Computed values

compound; symmetry; functional; states at the Fermi level [per eV per atom]
Sn₂AgPd; P3̄m1, No. 164; r2SCAN meta-GGA; 0.34